{"compound": "CsH₂AsO₄ (CDA)", "space_group": "P2₁/m, monoclinic", "method": "MACE-MPA-0 (machine-learned potential)", "formation energy [eV/atom]": -1.5}
{"compound": "Na₂PO₈Cl", "space_group": "P3, trigonal", "method": "SevenNet-0 (machine-learned potential)", "formation energy [eV/atom]": -1.1}